Calculated properties

* ScTi$_4$Tl$_5$ (space group P4/mmm, no. 123): DFT-r2SCAN (remark: doubtful: the cells may be in different spin or electronic states, so their differences needn't come from the stated change) density of states within about 0.2 eV of the Fermi level 0.788 states/eV per atom
* CaCoAgSi$_2$ (space group I$\bar{4}$m2, no. 119): DFT-HSE06 density of states within about 0.2 eV of the Fermi level 0.272 states/eV per atom, spin polarisation near the Fermi level -9.39 %, shear modulus (Hill average) 51.88 GPa, Young's modulus (Hill average) 128.9 GPa, elastic constant C11 155.3 GPa, elastic constant C12 25.75 GPa
* FePt$_2$Ni (space group P4/mmm, no. 123), -1.5% biaxial strain in the (001) plane: DFT-PBEsol density of states within about 0.2 eV of the Fermi level 0.925 states/eV per atom, mean Fermi velocity 3.155 10⁵ m/s, spin polarisation near the Fermi level -54.43 %, largest spin moment on one atom 3.135 μB, energy relative to the unstrained cell 6.923 meV/atom, mean in-plane stress, positive in tension -5.576 GPa
* SrIr2P2 (space group I4/mmm), +3% uniaxial strain along [110], other dimensions held: rSCAN density of states within about 0.2 eV of the Fermi level 0.411 states/eV per atom